Calculated properties

We ran HSE06 on r²SCAN geometries on an O atom (bonded to 1 In, 1 Ga and 1 Zn at 1.85 to 2.11 Å) in low-density amorphous InGaZnO4 (4.75 g/cm³) (no defects, quench #1) (remark: such values missed their lab check; a learned potential made the glass) and found that its quadrupole coupling C_Q of ¹⁷O is 6.03 MHz.